DFT results

PBEsol run on MgZrAg (P4/nmm) finished: average volume per atom = 20 Å³ per atom
LDA run on K2SeCl4I2 (I4/mmm, #139) finished: electron band mass = 0.27 m_0
MS1 run on Rb2AgNiF6 (Fm-3m, #225) finished: DOS within ~0.2 eV of EF = 0.155 states/eV per atom, spin polarization near the Fermi level = 100 %, largest local magnetic moment (spin contribution) = 1.393 μB
MS0 run on TiSn2O6 (P-31m, #162), P-31m ordering, 33% unlike pairs (remark: doubtful: it includes the strain energy of another functional's geometry) finished: energy difference ΔE with respect to the P-31m arrangement having 67% dissimilar-atom pairs = -60.96 meV per atom